DFT results

At the RPBE level, the −1%-strained Cu/Ru(0001) surface at 10 Pa and 145 °C (remark: counted from water less hydrogen) shows an energy of adsorbed O of 0.78 eV.
At the RPBE level, Pt/Rh(111) at +1% strain, 25 °C, 10 Pa (remark: counted from water less hydrogen) shows an energy of adsorbed O of 1.95 eV.
According to RPBE, the −1.5%-strained Pt/Ru(0001) surface at 3000 Pa and 300 °C (remark: counted from water less hydrogen) has an energy of adsorbed O of 2.37 eV.
According to our DFT code (PBE), the Os(0001) surface under +2% strain at 25 °C and 1000 Pa (remark: counted from water less hydrogen) has an energy of adsorbed O of -0.21 eV.
According to VASP (RPBE), Pt(111), 350 °C, 100 Pa (remark: counted from water less hydrogen) has an energy of adsorbed O of 1.29 eV.